Computed values

Crystal; System; Method; Remark; QCC C_Q for Zn-67 [MHz]; EFG asymmetry parameter η
underdense amorphous InGaZnO4 of density 4.75 g/cm³; "Zn atom (bonded to 3 O; to 4 O without the defect; 2.45 Å from the defect) at an O vacancy holding two H (charge +2; as one H on metal and a hydroxyl; the missing O was bonded to 1 Ga and 2 Zn; nearest metals Ga at 1.8 Å, Zn at 2.5 Å, Zn at 2.8 Å, In at 3.1 Å and Ga at 3.7 Å)"; DFT (r2SCAN); "such values missed their lab check; a learned potential made the glass"; 51.7; 0.26